First-principles data

TiZrSr$_{2}$O$_{6}$ (No. 225) by GGA-PBE (remark: doubtful: the cell and its end members may not have kept one structure) -> alloy formation enthalpy from the Pm$\bar{3}$m parent compounds SrTiO$_{3}$ and SrZrO$_{3}$ 1.527 meV/atom